When a P_Se center (site 1 of 5) in Ta2W3S5Se5 (Cm) (1 in 15) is calculated with vdW-DF-cx, the DOS within ~0.4 eV of EF is 0.326 states/eV per atom.

When Pt3Cu4 (R3) is calculated with optB88-vdW, the DOS within ~0.4 eV of EF is 0.657 states/eV per atom.

We ran PBEsol on KRb2SnPbCl8 (P-1) (remark: doubtful: the average over energy may be far from the value at the Fermi level itself, and can even change the other way) and found that its DOS within ~0.4 eV of EF is 0.214 states/eV per atom.

When As8Se3 (R-3m) is calculated with r2SCAN+D3(BJ), the DOS within ~0.4 eV of EF is 0.101 states/eV per atom.

When TiAl2 (C2/m) is calculated with r2SCAN, the DOS within ~0.4 eV of EF is 0.439 states/eV per atom.

When a neutral Rh-on-Bi antisite in RhBiS2 (R-3m) (28-atom cell) is calculated with LDA, the DOS within ~0.4 eV of EF is 0.317 states/eV per atom.

When Zn substituting for Co (site 5 of 5) in Co5Ag3 (P3m1) (5% Zn) is calculated with PBEsol, the DOS within ~0.4 eV of EF is 0.876 states/eV per atom, the electron spin polarization in an energy window around EF is -62.08 %, the total spin magnetic moment of the cell is 30.93 Bohr magnetons and the highest spin magnetic moment among all atomic sites is 1.765 Bohr magnetons.

When Ni4Zn3Ga (Pmma) is calculated with LDA, the DOS within ~0.4 eV of EF is 0.433 states/eV per atom.

When Al5N4P (I-4m2) is calculated with HSE06, the DOS within ~0.4 eV of EF is 0.026 states/eV per atom.

We ran r2SCAN+rVV10+SOC on vanadium substituting for Mo in IrMoO5 (Amm2) (1 in 4) (remark: doubtful: the average over energy may be far from the value at the Fermi level itself, and can even change the other way) and found that its DOS within ~0.4 eV of EF is 0.264 states/eV per atom.

We ran LDA on a Si_As center (site 2 of 4) in Ga3Al4N3As4 (Imm2) (12.5% Si) and found that its DOS within ~0.4 eV of EF is 0.147 states/eV per atom.

When a Ta_Ni center in Ni2In3 (P-3m1) (1 in 12) is calculated with HSE03, the DOS within ~0.4 eV of EF is 0.321 states/eV per atom.

When RuCo2Ni3Al6 (P2/m) is calculated with PBEsol, the DOS within ~0.4 eV of EF is 0.432 states/eV per atom, the electron spin polarization in an energy window around EF is 3.97 % and the highest spin magnetic moment among all atomic sites is 0.270 Bohr magnetons.

When MnFe2Ni3 (P4/nmm) is calculated with HSE06, the DOS within ~0.4 eV of EF is 0.424 states/eV per atom, the electron spin polarization in an energy window around EF is -53.79 % and the highest spin magnetic moment among all atomic sites is 3.729 Bohr magnetons.

We ran v2-sregTM on Ru substituting for Ge in Sc5Ge3 (P63/mcm) (1 in 12) and found that its DOS within ~0.4 eV of EF is 0.649 states/eV per atom.

When a Zn_Hf center in rocksalt HfN (1 in 16) is calculated with r2SCAN, the DOS within ~0.4 eV of EF is 0.280 states/eV per atom.

We ran r2SCAN on an Ag_Ni center in BaNiSnGe2 (I4mm) (1 in 5) and found that its DOS within ~0.4 eV of EF is 0.355 states/eV per atom.

We ran r2SCAN+D3(BJ)-ATM on a P_N center (next to 3 Sc and 3 Ti) in Sc2Ti2N3 (P-1) (1 in 15) and found that its DOS within ~0.4 eV of EF is 0.396 states/eV per atom.

We ran HSE06 on Ge substituting for Ga (site 4 of 5) in Ga5Al3N5P3 (P3m1) (1 in 15) and found that its DOS within ~0.4 eV of EF is 0.076 states/eV per atom.

We ran HSE06 on Ni7Li3Cu2 (Pmm2) and found that its DOS within ~0.4 eV of EF is 0.289 states/eV per atom, its electron spin polarization in an energy window around EF is -22.49 % and its highest spin magnetic moment among all atomic sites is 0.837 Bohr magnetons.

We ran PBEsol on Ti3MnRh4 (P4/mmm) (remark: not the ground state) and found that its DOS within ~0.4 eV of EF is 0.932 states/eV per atom, its electron spin polarization in an energy window around EF is -10.83 % and its highest spin magnetic moment among all atomic sites is 3.663 Bohr magnetons.

When MgPt2Ga (P63/mmc) is calculated with HSE06, the DOS within ~0.4 eV of EF is 0.315 states/eV per atom.

We ran HSE06 on a Ca_i^{×} center in Ca2IrO4 (Cmmm) (28-atom cell) and found that its DOS within ~0.4 eV of EF is 0.257 states/eV per atom.

When a Co_Ni center in YbNi2Si2 (I4/mmm) (1 in 10) is calculated with BEEF-vdW (remark: doubtful), the DOS within ~0.4 eV of EF is 0.627 states/eV per atom.

We ran HSE06 on MgHfNiZn (F-43m) and found that its DOS within ~0.4 eV of EF is 0.414 states/eV per atom.

We ran rVV10 on TaWMo2S8 (Pm) and found that its DOS within ~0.4 eV of EF is 0.264 states/eV per atom.

We ran r2SCAN+SOC on a N_i^{×} center in Hf2Zr3C2N3 (Cm) (30-atom cell) and found that its DOS within ~0.4 eV of EF is 0.242 states/eV per atom.

When Cl substituting for S in UOS (P4/nmm) (1 in 8) is calculated with HSE06 (remark: doubtful), the DOS within ~0.4 eV of EF is 0.084 states/eV per atom and the electron spin polarization in an energy window around EF is 67.19 %.

We ran r2SCAN+D3(BJ) on a H_i^{×} center in ordered BaIn3.5Al0.5 (P-4m2) (40-atom cell) and found that its DOS within ~0.4 eV of EF is 0.249 states/eV per atom.

We ran PBEsol on a N_i^{×} center in Fe6Al2B (P-62m) (27-atom cell) and found that its DOS within ~0.4 eV of EF is 0.723 states/eV per atom, its electron spin polarization in an energy window around EF is -33.68 %, its total spin magnetic moment of the cell is 35.62 Bohr magnetons and its highest spin magnetic moment among all atomic sites is 2.280 Bohr magnetons.

We ran r2SCAN+SOC on a Ti_Mo^{×} center in TiMoAlN (P-3m1) (32-atom cell) and found that its DOS within ~0.4 eV of EF is 0.514 states/eV per atom.

We ran TM on a neutral B interstitial in Sc4Sb3Te (Cmmm) (32-atom cell) and found that its DOS within ~0.4 eV of EF is 0.387 states/eV per atom.